## a-In–Ga–Zn–O with cation ratio In:Ga:Zn = 2:1:3, Ga atom (with a share of the trapped electrons; neighbours O at 1.87, 1.90 and 1.93 Å; nearest metal Zn at 2.69 Å; 1.65 Å from the defect) at an O vacancy (charge 0; the missing O was bonded to 1 In, 1 Ga and 1 Zn; nearest metals Ga at 1.7 Å, Zn at 1.7 Å, In at 2.2 Å, In at 3.0 Å and Zn at 3.3 Å)
r²SCAN ΔSCF results
remark: not checked against measurements; a learned potential made the glass
Ga 2p XPS binding energy shift vs. the mean over Ga atoms in the defect-free film: -0.59 eV

## GaN with SiO2 films on its polar faces, Ga atom (bonded to 3 N at 1.90 to 1.91 Å and 1 S at 2.25 Å; bonded to the added S; 1.5 Å into the GaN from the interface at the N face (000-1) of GaN) at an N dangling bond (backed by three Ga) with S in place of the N (charge 0; 0.4 Å into the GaN from the interface at the N face (000-1) of GaN) in a stack
HSE06 ΔSCF results
remark: atoms' shifts narrowly missed their lab check; one small model of the interface
Ga 2p BE shift (reference: mean line position inside defect-free GaN): 0.05 eV

## amorphous In-Ga-Zn oxide (In:Ga:Zn = 3:1:2), Ga atom (neighbours O at 1.87, 1.92, 1.96 and 2.02 Å; H at 1.73 Å; nearest metal In at 3.03 Å; 1.73 Å from the defect) at interstitial H (charge -1; as H on metal; nearest metals Ga at 1.7 Å, In at 1.9 Å, In at 2.3 Å, Zn at 3.2 Å and Ga at 3.5 Å)
HSE06 ΔSCF on r²SCAN geometries results
remark: not checked against measurements; a learned potential made the glass; usually not the lowest form at this charge; without the cell's charged background, about 0.2 eV higher per unit of positive charge
Ga 2p XPS binding energy shift vs. the mean over Ga atoms in the defect-free film: 0.13 eV

## amorphous Ga-Zn oxide (Ga:Zn = 5:1), Ga atom (neighbours O at 1.81, 1.83, 1.90 and 1.98 Å; nearest metal Ga at 3.16 Å; 3.32 Å from the defect) at an O vacancy (charge +2; the missing O was bonded to 3 Ga; nearest metals Ga at 1.8 Å, Ga at 2.4 Å, Ga at 2.6 Å, Ga at 2.9 Å and Ga at 3.3 Å)
HSE06 ΔSCF on r²SCAN geometries results
remark: not checked against measurements; a learned potential made the glass; includes a lasting rearrangement of the glass; without the cell's charged background, about 0.2 eV higher per unit of positive charge
Ga 2p XPS binding energy shift vs. the mean over Ga atoms in the defect-free film: 0.47 eV

## amorphous InGaZnO4, Ga atom (neighbours O at 1.83, 1.86 and 1.88 Å; H at 1.56 Å; nearest metal Ga at 2.93 Å; 1.56 Å from the defect) at an O vacancy holding one H (charge -1; as H on metal; the missing O was bonded to 1 In, 2 Ga and 1 Zn; nearest metals Ga at 1.5 Å, Zn at 1.7 Å, In at 2.4 Å, Ga at 2.5 Å and Ga at 2.9 Å)
LAK ΔSCF on r²SCAN geometries results
remark: not checked against measurements; a learned potential made the glass; it may ionize in a larger cell; metals trap two of the electrons, and in HSE06 such forms are almost never as stable as charge +1; without the cell's charged background, about 0.2 eV higher per unit of positive charge
Ga 2p XPS binding energy shift vs. the mean over Ga atoms in the defect-free film: -0.67 eV

## a-In–Ga–Zn–O with cation ratio In:Ga:Zn = 1:3:6, Ga atom (with a share of the trapped electrons; neighbours O at 1.86, 1.90 and 1.98 Å; nearest metal Ga at 2.43 Å; 1.47 Å from the defect) at an O vacancy (charge 0; the missing O was bonded to 2 Ga and 1 Zn; nearest metals Ga at 1.5 Å, Ga at 1.6 Å, Zn at 2.4 Å, Ga at 3.3 Å and Zn at 3.5 Å)
r²SCAN ΔSCF results
remark: not checked against measurements; a learned potential made the glass
Ga 2p XPS binding energy shift vs. the mean over Ga atoms in the defect-free film: -0.07 eV

## gallium zinc oxide (amorphous, 2 Ga per 1 Zn), nearest metal to an H on metal at an O vacancy holding two H (charge 0)
HSE06 ΔSCF on r²SCAN geometries results
remark: not checked against measurements; a learned potential made the glass
average Ga 2p binding energy shift for 15 sites occupied by Ga, with respect to the Ga average in the defect-free film: -0.11 eV
minimum Ga 2p core-level shift (CLS) across 15 Ga sites, referenced to the mean Ga binding energy in the defect-free film: -0.76 eV
maximum ΔE_B(Ga 2p) over 15 Ga-occupied sites, referenced to the mean for Ga in the defect-free film: 0.45 eV
1σ spread of the Ga 2p core-level binding-energy shift over 15 sites where that atom is Ga: 0.35 eV

## a-Al2O3/β-Ga2O3(-201), Ga atom (bonded to 1 H at 1.58 Å and 3 O at 1.88 to 1.93 Å; bonded to the added H; 0.2 Å into the β-Ga2O3 from the interface) at interstitial H (charge -1; 1.1 Å into the amorphous Al2O3 from the interface) in a stack
HSE06 ΔSCF results
remark: atoms' shifts narrowly missed their lab check; one small model of the interface; the glass has partly ordered
E_B(Ga 2p, with defect) − E_B(Ga 2p, same atom without defect): -1.29 eV

## indium gallium oxide (amorphous, 2 In per 1 Ga), Ga atom (neighbours O at 1.85, 1.87, 2.03 and 2.08 Å; H at 1.80 Å; nearest metal In at 3.20 Å; 1.8 Å from the defect) at an O vacancy holding one H (charge -1; as H on metal; the missing O was bonded to 2 In and 1 Ga; nearest metals Ga at 1.9 Å, In at 2.2 Å, In at 2.3 Å, In at 3.0 Å and In at 3.6 Å)
LAK ΔSCF on r²SCAN geometries results
remark: not checked against measurements; a learned potential made the glass; it may ionize in a larger cell; metals trap two of the electrons, and in HSE06 such forms are almost never as stable as charge +1; includes a lasting rearrangement of the glass; without the cell's charged background, about 0.2 eV higher per unit of positive charge
Ga 2p XPS binding energy shift vs. the mean over Ga atoms in the defect-free film: 0.50 eV

## amorphous In-Ga-Zn oxide (In:Ga:Zn = 1:2:1), Ga atom (neighbours O at 1.87, 1.88 and 1.89 Å; H at 1.55 Å; nearest metal Zn at 2.80 Å; 1.55 Å from the defect) at an O vacancy holding one H (charge +1; as H on metal; the missing O was bonded to 1 In and 2 Ga; nearest metals Ga at 1.6 Å, Ga at 2.8 Å, In at 2.8 Å, In at 2.9 Å and Zn at 3.2 Å)
LAK ΔSCF on r²SCAN geometries results
remark: not checked against measurements; a learned potential made the glass; without the cell's charged background, about 0.2 eV higher per unit of positive charge
Ga 2p XPS binding energy shift vs. the mean over Ga atoms in the defect-free film: -0.06 eV

## a-In–Ga–Zn–O with cation ratio In:Ga:Zn = 2:3:1, Ga atom (neighbours O at 1.80, 1.87, 1.87 and 1.88 Å; nearest metal Ga at 3.15 Å; 2.41 Å from the defect) at interstitial H (charge +1; as a hydroxyl; nearest metals Zn at 2.3 Å, Zn at 2.4 Å, Ga at 2.4 Å, Ga at 2.5 Å and In at 3.0 Å)
HSE06 ΔSCF on r²SCAN geometries results
remark: not checked against measurements; a learned potential made the glass; without the cell's charged background, about 0.2 eV higher per unit of positive charge
Ga 2p XPS binding energy shift vs. the mean over Ga atoms in the defect-free film: 0.43 eV

## Al2O3 on GaN(0001), Ga atom (bonded to 1 H at 1.65 Å and 3 N at 1.93 to 1.95 Å; bonded to the added H; 0.9 Å into the GaN from the interface at the Ga face (0001) of GaN) at an O vacancy with added H (charge +1; 0.7 Å into the amorphous Al2O3 from the interface at the Ga face (0001) of GaN) in a stack
r²SCAN ΔSCF on HSE06 geometries results
remark: atoms' shifts narrowly missed their lab check; one small model of the interface; the glass has partly ordered
Ga 2p BE shift (reference: mean line position inside defect-free GaN): 0.47 eV

## a-In–Ga–Zn–O with cation ratio In:Ga:Zn = 1:4:1, Ga atom (with a share of the trapped electrons; neighbours O at 1.84, 1.92 and 2.01 Å; nearest metal In at 2.61 Å; 2.63 Å from the defect) at interstitial H (charge -1; as a hydroxyl; nearest metals Ga at 2.5 Å, Ga at 2.6 Å, In at 2.8 Å, Ga at 2.8 Å and Ga at 3.6 Å)
LAK ΔSCF on r²SCAN geometries results
remark: not checked against measurements; a learned potential made the glass; metals trap two of the electrons, and in HSE06 such forms are almost never as stable as charge +1; without the cell's charged background, about 0.2 eV higher per unit of positive charge
Ga 2p XPS binding energy shift vs. the mean over Ga atoms in the defect-free film: -0.73 eV

## gallium zinc oxide (amorphous, 1 Ga per 1 Zn), Ga atom (neighbours O at 1.79, 1.83, 1.90 and 1.93 Å; nearest metal Ga at 2.91 Å), pristine, quenched model 4
HSE06 ΔSCF on r²SCAN geometries results
remark: not checked against measurements; a learned potential made the glass
Ga 2p XPS binding energy shift vs. the mean over Ga atoms in the defect-free film: -0.02 eV

## amorphous Ga-Zn oxide (Ga:Zn = 1:2), Ga atom (neighbours O at 1.84, 1.87 and 1.92 Å; H at 1.54 Å; nearest metal Ga at 3.06 Å; 1.54 Å from the defect) at an O vacancy holding two H (charge 0; as two H on metals; the missing O was bonded to 1 Ga and 3 Zn; nearest metals Zn at 2.0 Å, Ga at 2.2 Å, Zn at 2.3 Å, Zn at 2.3 Å and Ga at 3.3 Å)
LAK ΔSCF on r²SCAN geometries results
remark: not checked against measurements; a learned potential made the glass
Ga 2p XPS binding energy shift vs. the mean over Ga atoms in the defect-free film: -0.07 eV

## bilayer of a-SiO2 on top of a-InGaZnO4, Ga atom (bonded to 4 O at 1.78 to 1.93 Å; 4.3 Å from the defect's centre; 1.1 Å into the amorphous InGaZnO4 from the interface) at C on O's site with added H (charge +5; 5.2 Å into the amorphous InGaZnO4 from the interface) in a stack
HSE06 ΔSCF results
remark: atoms' shifts narrowly missed their lab check; one small model of the interface; includes a wider rearrangement of the stack; an unsure alignment; atoms move off their sites
Ga 2p CLS vs. mean BE inside defect-free a-InGaZnO4: 0.84 eV